Simulation summary

wurtzite GaN, substitutional Mn impurity at the Ga site next to a substitutional Zn impurity at the Ga site, charge +1, spin 1, about Cs symmetry, nucleus: Ga with 4 N at 1.93 to 2.02 Å, 3.2 Å from the atom with the most spin, mean of 2 alike; DD-PBE0 on HSE06 geometries (remark: the isotropic part lacks core polarization); isotropic ⁶⁹Ga hyperfine coupling a: 24.7 MHz; axial ⁶⁹Ga hyperfine coupling b (A∥ = a + 2b): 2.00 MHz